{"formula": "MnFeNi", "sg": "P3m1, #156", "xc": "DFT (PBE)", "remark": "doubtful: it includes the strain energy of another functional's geometry", "formation energy [eV per atom]": 0.09}